DFT results

According to DFT-LDA, SnSi3 (P3m1) (on the lattice of GeSi3) has an average nearest-neighbor distance ⟨dNN⟩ of 2.314 Å and an avg. NN distance at the Sn site (4 neighbors) of 2.437 Å.